Computed values

CH3Cl adsorbate on CoSi2(111), Si-terminated
functional: r2SCAN+rVV10//rev-vdW-DF2
remark: the same calculation in rev-vdW-DF2 missed its lab check on binding energies
ΔG_ads (harmonic approximation, 200 °C, 10 Pa): 0.70 eV
ΔG_ads (harmonic approximation, 300 °C, 10 Pa): 0.90 eV
ΔG_ads (harmonic approximation, 400 °C, 10 Pa): 1.09 eV

disilicon dinitride oxide (Cmc2_1), vacant Si site (Vac_Si), spin-polarized, total moment 1 μB at charge state +1 and 0 μB at charge state 0
functional: HISS
remark: such values missed their lab check
vertical emission energy for radiative electron capture at charge state +1: 4.50 eV
vertical photoionization energy for electron emission from charge state 0: 6.84 eV
vertical PL energy, valence band hole captured by the defect at q = 0: 0.59 eV
vertical photoionization energy for hole emission from charge state +1: 2.93 eV